DFT results

| formula | method | remark | nearest Ta neighbor distance at the minimum-energy binding site [Å] | height h at the preferred adsorption site, above the top atom of the clean surface [Å] | Bader charge in the most favourable adsorption site [e] | size of the adatom's Hirshfeld spin moment at its lowest-energy binding site [μ_B] |
|---|---|---|---|---|---|---|
| single tungsten adatom on Ta(110) whose surface layer is a quarter Ag | r2SCAN+rVV10 | the added element's arrangement is assumed | 2.40 | 1.43 | -0.47 | 0.00 |